Computed values

Within HSE06, BaFGeSc [P4/nmm, No. 129] (+2% equibiaxial strain in (110), other strain components zero) is found to have a theoretical band-gap energy of 1.3 eV.

LuN2V [P63/mmc, No. 194] (lattice fixed to that of LuNbN2) was studied in PBEsol (remark: doubtful: the gap is so narrow that the bands may be crossed or inverted), where its theoretical band-gap energy equals 0.0 eV.

Lu3TaO7 [C2221] (on the lattice of La3TaO7) was studied in DD-PBE0, where its theoretical band-gap energy equals 5.7 eV.

Within HISS+SOC, AsTe2 [C2/m] is found to have a theoretical band-gap energy of 0.5 eV.

Within B1WC, La2LiNaS2Se4Sr2 [Amm2, No. 38] is found to have a theoretical band-gap energy of 2.7 eV.

Within HISS, AgTi2 [I4/mmm, No. 139] is found to have a theoretical band-gap energy of 0.0 eV.

ordered Sc0.75Al0.25N [Pm-3m, No. 221] (at 10 gigapascals) was studied in SOGGA11, where its theoretical band-gap energy equals 0.5 eV.

Within PBEsol, AgCdNaS4Si [I-4, No. 82] (lattice fixed to that of AgCuCdSiS4) is found to have a theoretical band-gap energy of 1.6 eV.